* α-cristobalite SiO2(101) surface with 4.9 single silanol groups per nm², band of the O-H stretch of hydrogen-bonded OH bonded to Si (one mode per cell) at the reacting site before the step Ga-O-H* + HfCl4 → Ga-O-HfCl3* + HCl (earlier: GaMe3 binds at O-H and loses Me as CH4, then H2O replaces the grafted group's Me with OH, releasing CH4 (twice)), supercell cross-section 1.6 nm²: r²SCAN+rVV10 (remark: not checked against measurements) integrated IR absorption intensity per cell, polarised along the surface normal 160 km/mol
* β-Si3N4(10-10) covered with NH2 (4.5 nm⁻²) and NH (4.5 nm⁻²), band of the antisymmetric N-H stretch of hydrogen-bonded NH2 bonded to Si (2 modes per cell) at the reacting site before the step N-H* + SiMe3(NMe2) → N-SiMe3* + HNMe2, supercell cross-section 1.3 nm²: r²SCAN+rVV10 (remark: not checked against measurements) integrated IR absorption intensity per cell, polarised along the surface normal 0.0 km/mol
* ruthenium(0001) carrying a quarter monolayer of oxygen in hcp hollows, (2×2), band of the Al-C stretch of CH3 bonded to Al and Ru (mixed with the Al-O stretch of O bonded to Al and three Ru; the higher in wavenumber of 2 such; one mode per cell) at the reacting site after the step AlMe3 → AlMe2* + Me*, supercell cross-section 1.0 nm²: PBEsol (remark: not checked against measurements; the product may have lower forms) integrated IR absorption intensity per cell, polarised along the surface normal 2.0 km/mol
* H-saturated Si0.5Ge0.5(100)-(2×1) with one H per dimerized surface atom, band of the N-C stretch of CH2 bonded to C and N (mixed with the N-C stretch of CH3 bonded to N; the higher in wavenumber of 2 such; 3 modes per cell) at the reacting site after the step Si-H* + Hf(NEtMe)4 → Si-Hf(NEtMe)3* + HNEtMe, supercell cross-section 1.2 nm²: rev-vdW-DF2 (remark: not checked against measurements; one random arrangement of the alloy; the product may have lower forms) integrated IR absorption intensity per cell, polarised along the surface normal 18 km/mol
* hydroxylated monoclinic HfO2(-111), with 2.3 terminal OH and 2.3 bridging OH per nm², band of the Hf-O stretch of OH bonded to two Hf (mixed with the bend of OH bonded to two Hf; the higher in wavenumber of 2 such; one mode per cell) at the reacting site after the step O-H* + HfBr4 → O-HfBr3* + HBr, 1.3 nm² cell: r²SCAN+rVV10 (remark: not checked against measurements; the product may have lower forms; less sure, as it couples to atoms that were held) integrated IR absorption intensity per cell, polarised along the surface normal 0.2 km/mol
* OH-terminated amorphous InGaZnO4 (6.9 OH nm⁻²), band of the bend of NH bonded to C and Si (the lower in wavenumber of 2 such; one mode per cell) at the reacting site before the step O-SiH2(NHtBu)* + H2O → O-SiH2(OH)* + tBuNH2 (earlier: SiH2(NHtBu)2 binds at O-H and loses NHtBu as tBuNH2), supercell cross-section 1.2 nm²: r²SCAN+rVV10 (remark: not checked against measurements; one small patch, and a learned potential made the glass) integrated IR absorption intensity per cell, polarised along the surface normal 0.0 km/mol
* H/Si(110) (H-capped everywhere but the reacting site), band of the scissor of GeH2 bonded to Ge and Si (one mode per cell) at the reacting site after the step Ge2H6(g) → Ge2H5* + H* (at two bonded surface atoms (bare Si and bare Si)), supercell cross-section 1.3 nm²: rev-vdW-DF2 (remark: not checked against measurements; the product may have lower forms) integrated IR absorption intensity per cell, polarised along the surface normal 5.7 km/mol
* clean Mo(110) surface, band of the torsion of CH3 bonded to three Mo (one mode per cell) at the reacting site after the step NMe2* → NMe* + CH3* (earlier: NMe2 is adsorbed alone), supercell cross-section 1.1 nm²: r²SCAN+rVV10 (remark: not checked against measurements; the product may have lower forms) integrated IR absorption intensity per cell, polarised along the surface normal 0.0 km/mol